Calculated properties

Crystal; Symmetry; System; Theory; Remark; Result
cubic O₃RuSr; -; -; DFT-PBE; not the ground state; "density of states N(E) averaged over approximately EF ± 0.2 eV 0.503 states/eV per atom; electron spin polarization in an energy window around EF 1.36 %"
AgCu₅Sn₂; Pm; +1% (001) biaxial strain; DFT (LDA); -; "length of lattice vector a 4.877 angstrom; unit-cell parameter b 4.325 angstrom; lattice constant c 5.407 angstrom; D_calc 9.656 g/cm^3; mean nearest-neighbor separation 2.596 angstrom; minimum first-shell distance around Sn 2.645 angstrom"
ordered Sn₀.₅Ge₀.₂₅Si₀.₂₅; Pmm2; (001) in-plane biaxial strain of +2%, no out-of-plane cell relaxation; DFT (LDA); without LO-TO splitting; highest-frequency Γ mode without LO–TO splitting 326 1/cm
Al₃GaIn₂Sb₆; Cm; -; MACE-MPA-0 (machine-learned potential); -; bulk modulus B 47 GPa
Al₆TiW; P4/mmm; -; PET-OMat-S (machine-learned potential); -; enthalpy of formation -0.28 eV atom⁻¹
ordered ScIn₀.₅Ga₀.₅O₃; P6̄m2; -; SevenNet-l3i5 (machine-learned potential); -; "elastic constant C44 75.18 GPa; Poisson's ratio (Hill) 0.336; longitudinal acoustic velocity (polycrystalline average) 7.029 km/s; transverse acoustic velocity vT in polycrystalline form 3.494 km/s; θD from elastic constants 504.6 K"
ordered TiSi₀.₅Ge₀.₅; Pmma; -; DFT-PBEsol; -; longest center-to-vertex distance in the Ge coordination polyhedron 2.578 angstrom
Ba₂CeMoO₆; P4/mmm; -; LAK; -; magnetic moment per atom 0.20 Bohr magnetons per atom